We ran r2SCAN+rVV10 on the (110) surface of Na3Ca2Th3F18 in I-43m and found that its VBM depth below vacuum is 2.9 eV.
When a (102)-oriented surface of GaAlN2 in I-42d, tetragonal is calculated with DFT-r2SCAN, the VBM depth below vacuum is 5.9 eV.
When the (010) surface of Zn2OH(OH) in Cmc21 is calculated with DFT-r2SCAN, the VBM depth below vacuum is 6.5 eV.
When a (01-11)-oriented surface of BaMg2Bi2 in P-3m1, trigonal is calculated with DFT-r2SCAN, the VBM depth below vacuum is 3.8 eV.
We ran r2SCAN+rVV10 on a (100)-oriented surface of Na2CuSb in Cmcm, orthorhombic and found that its VBM depth below vacuum is 2.6 eV.
When the (111) surface of LiBiO3 in Pnna is calculated with DFT-r2SCAN, the VBM depth below vacuum is 5.6 eV.
We ran DFT-r2SCAN on a (110)-oriented surface of chalcopyrite LiInTe2 in I-42d, tetragonal and found that its VBM depth below vacuum is 5.8 eV.
When a (010)-oriented surface of In4Ga2O9 in Cmcm, orthorhombic is calculated with DFT-r2SCAN, the VBM depth below vacuum is 6.2 eV.
We ran DFT-r2SCAN on a (111)-oriented surface of LiCu3S2 in Pn-3m, cubic and found that its VBM depth below vacuum is 3.9 eV.
When a (110)-oriented surface of SiSe2 in I-42d, tetragonal is calculated with r2SCAN+rVV10, the VBM depth below vacuum is 6.4 eV.
We ran r2SCAN+rVV10 on a (151)-oriented surface of Na5In2Ga3O10 in C2/m, monoclinic and found that its VBM depth below vacuum is 5.3 eV.
When a (100)-oriented surface of Zr3TeO8 in P2_1/c, monoclinic is calculated with DFT-r2SCAN, the VBM depth below vacuum is 6.2 eV.
We ran DFT-r2SCAN on a (010)-oriented surface of LaAsN2 in P2_1/c, monoclinic and found that its VBM depth below vacuum is 3.2 eV.
We ran DFT-r2SCAN on a (100)-oriented surface of La3Bi5O12 in I-43m, cubic and found that its VBM depth below vacuum is 4.6 eV.
We ran DFT-r2SCAN on a (010)-oriented surface of Be2BPN4 in P2_1/c, monoclinic and found that its VBM depth below vacuum is 6.4 eV.
When a (102)-oriented surface of AgCu3I4 in I-42m, tetragonal is calculated with DFT-r2SCAN, the VBM depth below vacuum is 5.1 eV.
We ran r2SCAN+U+rVV10 on a (1-11)-oriented surface of TiVO4(OH) in P-1, triclinic and found that its VBM depth below vacuum is 7.5 eV.
We ran r2SCAN+rVV10 on the (102) surface of Al4Sb3As in I-42m and found that its VBM depth below vacuum is 5.2 eV.
We ran r2SCAN+U on the (100) surface of Cu3Sn2Ta2O12 in Pn-3 and found that its VBM depth below vacuum is 5.9 eV.
When a (10-10)-oriented surface of Rb2Si4O9 in P6_3/m, hexagonal is calculated with DFT-r2SCAN, the VBM depth below vacuum is 5.8 eV.
When a (100)-oriented surface of CaMnGeO5 in C2/c, monoclinic is calculated with r2SCAN+U, the VBM depth below vacuum is 6.8 eV.
We ran DFT-r2SCAN on a (11-23)-oriented surface of LaZn3As3 in R-3, rhombohedral and found that its VBM depth below vacuum is 4.3 eV.
We ran r2SCAN+rVV10 on a (110)-oriented surface of NaIn2SbN4 in Pmn2_1, orthorhombic and found that its VBM depth below vacuum is 4.9 eV.
We ran r2SCAN+rVV10 on a (0001)-oriented surface of Tl2S in P6_3/mmc, hexagonal and found that its VBM depth below vacuum is 4.3 eV.